First-principles data

| Compound | Space group | Theory | Mean atomic volume [Å³/atom] |
|---|---|---|---|
| AlC2LiO6 | R-3, #148 | DFT-LDA | 8.3 |
| CdCu2 | I4/mmm, #139 | DFT (PBE) | 14.9 |